DFT results

DFT-r2SCAN gives Si at the Σ9 (114)[1-10] symmetric tilt grain boundary in bcc W (substituting for W, 2.35 solute atoms per nm²) a shortest Si-W contact of 2.54 angstrom, a net Bader charge of the Si solute atom of -0.62 e and an additional expansion perpendicular to the boundary plane vs. the clean boundary of -0.16 angstrom.